[HSE06] UPb2TeO8 in P21/c, neutral O vacancy (site 1 of 4), 24-atom cell: largest shift of a host atom = 0.334 Å
[r2SCAN] triclinic GeSiC in P1, neutral interstitial H atom, 48 atoms per supercell: largest shift of a host atom = 0.176 Å
[r2SCAN] cubic VIr7 intermetallic in Fm-3m, neutral interstitial N atom, 32 atoms per supercell: largest shift of a host atom = 0.243 Å
[r2SCAN] triclinic GeSi12C3 in P1, neutral Si vacancy defect (site 4 of 12), 32 atoms per supercell: largest shift of a host atom = 2.076 Å
[HSE06] trigonal SrSbAsO6 in P312, neutral interstitial F atom, 27 atoms per supercell: largest shift of a host atom = 0.295 Å
[r2SCAN] monoclinic potassium cadmium lead oxide (K2CdPbO4) in P2/m, neutral interstitial Xe atom, 32 atoms per supercell: largest shift of a host atom = 2.886 Å
[r2SCAN] tetragonal lanthanum nickel nitride (La2NiN2) in I4/mmm, neutral N vacancy defect, 25 atoms per supercell: largest shift of a host atom = 0.103 Å
[PBEsol] tetragonal Fe4Co2PtNi intermetallic in P4/mmm, neutral interstitial H atom, 32 atoms per supercell: largest shift of a host atom = 0.058 Å
[r2SCAN] cubic PtTe2 (platinum ditelluride) in Pa-3, neutral interstitial Te, 24 atoms per supercell: largest shift of a host atom = 2.155 Å
[r2SCAN] tetragonal YNi12 intermetallic in I4/mmm, neutral interstitial O atom, 26 atoms per supercell: largest shift of a host atom = 0.206 Å
[r2SCAN] Ge2SiC in Pm, neutral C interstitial, 24-atom cell: largest shift of a host atom = 0.752 Å
[r2SCAN] rhombohedral yttrium cadmium bismuth oxide (YCd2BiO6) in R3, neutral interstitial H atom, 30 atoms per supercell: largest shift of a host atom = 0.415 Å
[r²SCAN+D3(BJ)] Pt5S3Se6Te in P3m1, neutral Li interstitial, 45-atom cell: largest shift of a host atom = 0.291 Å
[r2SCAN] trigonal mercury zinc telluride (HgZn5Te6) in P3m1, neutral interstitial Zn, 36 atoms per supercell (remark: doubtful: a label or description may not fit the structure that was computed): largest shift of a host atom = 2.769 Å
[r2SCAN] CaAg2ZnF8 in C2/m, neutral Cu interstitial, 24-atom cell: largest shift of a host atom = 0.741 Å
[r2SCAN] orthorhombic Sr3Zn2Sn2 intermetallic in Immm, neutral interstitial Sn, 35 atoms per supercell: largest shift of a host atom = 2.986 Å
[r2SCAN] tetragonal Mg2AuIn intermetallic in P4/mmm, neutral interstitial B atom, 32 atoms per supercell: largest shift of a host atom = 0.365 Å
[r2SCAN] Sr2PdNi3Sn4 in P-4m2, neutral Sn interstitial, 30-atom cell: largest shift of a host atom = 2.617 Å
[r2SCAN] monoclinic zirconium vanadium oxide (ZrVO4) in P2/c, neutral O vacancy defect (3-fold site), 24 atoms per supercell: largest shift of a host atom = 0.301 Å
[r2SCAN] triclinic Ca3Mg7In4 intermetallic in P-1, neutral interstitial H atom, 28 atoms per supercell: largest shift of a host atom = 0.129 Å
[r2SCAN] LuCo3B2 in P6/mmm, neutral H interstitial, 36-atom cell: largest shift of a host atom = 0.486 Å